Calculated properties

- ordered Ti0.5Hf0.5Si [Pmc21, #26]: TPSS electronic DOS in a window of about ±0.2 eV centered on the Fermi energy 0.271 states/eV per atom
- SnMo2S5Se [Cm, #8]: rVV10 ΔE_f -0.6 eV/atom
- BaHfSb2O8 [P-3m1]: PBEsol (remark: without LO-TO splitting) ω_max(Γ) 926 cm^-1
- TaIrGe (tantalum iridium germanide) [P-62m, #189]: LDA electronic DOS in a window of about ±0.2 eV centered on the Fermi energy 0.798 states/eV per atom
- intermetallic Sc10CuAu [I4/mmm, #139]: PBEsol (remark: doubtful: two programs disagree under PBEsol) total magnetic moment per atom 0.2 Bohr magnetons per atom
- InBr3 (indium(III) bromide) [C2/m, #12]: HSE06+D3 theoretical band gap E_g 3.8 eV
- Na2ScSbS4 [P2/m, #10]: PBEsol (remark: without LO-TO splitting) ω_max(Γ) 297 cm^-1
- Ba2AuSi (barium gold silicide) [R3m, #160]: optB86b-vdW electronic DOS in a window of about ±0.2 eV centered on the Fermi energy 0.759 states/eV per atom, average band velocity magnitude at E_F 3.169 10⁵ m/s
- intermetallic YRhAu2 [I4/mmm, #139]: PBEsol wavenumber of the lowest-lying optical phonon at the Brillouin zone centre (negative if imaginary) 88.59 cm^-1, phonon-limited basal-plane resistivity at room temperature 16.51 uOhm cm, c-axis electron-phonon resistivity at room temperature 10.44 uOhm cm, electron-phonon coupling constant λ 0.136, 300 K electron mean free path 20.46 nm
- ordered Cd0.2Zn0.8Se0.8Te0.2 [R3m, #160], biaxial ε_∥ = -1.6%, (11-20) plane: HSE06 theoretical band gap E_g 0.7 eV
- CsMnSe2 (cesium manganese selenide) [I-4m2, #119]: BEEF-vdW electronic DOS in a window of about ±0.2 eV centered on the Fermi energy 0.602 states/eV per atom, average band velocity magnitude at E_F 2.581 10⁵ m/s, spin polarization P close to the Fermi level 100 %, largest atomic spin magnetic moment 3.872 μ_B
- K2ZrWO6 (potassium zirconium tungsten oxide) [Fm-3m, #225]: PET-MAD-S 1.6 (machine-learned potential) polycrystalline shear modulus in the Voigt-Reuss-Hill approximation 101.5 GPa, E_VRH 252.7 GPa, elastic constant C11 348.5 GPa, elastic constant C12 72.87 GPa, elastic constant C44 82.59 GPa, Poisson's ratio (Hill) 0.244
- CuAgHgSnSe2Te2 [C2, #5]: r2SCAN electronic DOS in a window of about ±0.4 eV centered on the Fermi energy 0.158 states/eV per atom, highest Γ-point phonon frequency of the simulation cell 204.2 cm^-1, mixing energy relative to Ag2HgSnSe2Te2 and Cu2HgSnSe2Te2 in the Fmm2 structure -2.827 meV per atom
- intermetallic YPt5 [F-43m, #216], with the lattice vectors of YAu5: r2SCAN electronic DOS in a window of about ±0.2 eV centered on the Fermi energy 0.955 states/eV per atom
- ZrSe [P63/mmc]: SevenNet-0 (machine-learned potential) cell volume per atom 21 Å³/atom
- Ta2W2Ag [I4/mmm], on the lattice of Ta2W2Ru: MACE-MPA-0 (machine-learned potential) (remark: without LO-TO splitting) ω_max(Γ) 167 cm^-1